When a free-standing HfO2 slab (parent phase: tetragonal P42/nmc, orientation: (100), cation layers: 16) (indexed on a 3.6 × 3.6 × 5.2 Å cell, bare) is calculated with r2SCAN+rVV10 (remark: this method missed its lab check), the change from the bulk in the spacing between cation layers 7 and 8 (counted from the surface, mean of both faces) is -5.7 % and the change from the bulk in the spacing between cation layers 8 and 9 (counted from the surface, mean of both faces) is 5.3 %.
We ran r2SCAN+rVV10 on a Pca2_1 ZrO2 (011) slab in vacuum (16 cation layers) (polar axis c, bare, faces named by its polarization as cut) (remark: this method missed its lab check; the film left that phase as it relaxed, and what it became depends on the search) and found that its change from the bulk in the spacing between cation layers 7 and 8 (counted from the polarization's positive face) is -20.9 %, its change from the bulk in the spacing between cation layers 8 and 9 (counted from the polarization's positive face) is 25.2 %, its change from the bulk in the spacing between cation layers 9 and 10 (counted from the polarization's positive face) is -21.0 %, its change from the bulk in the spacing between cation layers 10 and 11 (counted from the polarization's positive face) is 26.8 %, its change from the bulk in the spacing between cation layers 11 and 12 (counted from the polarization's positive face) is -22.8 % and its change from the bulk in the spacing between cation layers 12 and 13 (counted from the polarization's positive face) is 30.5 %.
When a Pca2_1 Hf0.5Zr0.5O2 (011) slab in vacuum (10 cation layers) (polar axis c, Hf and Zr in alternate planes, bare) is calculated with r2SCAN+rVV10 (remark: this method missed its lab check; it may have no barrier to the lower form; only metastable), the change from the bulk in the spacing between cation layers 7 and 8 (counted from the polarization's positive face) is -4.5 %, the change from the bulk in the spacing between cation layers 8 and 9 (counted from the polarization's positive face) is 10.3 % and the change from the bulk in the spacing between cation layers 9 and 10 (counted from the polarization's positive face) is -16.0 %.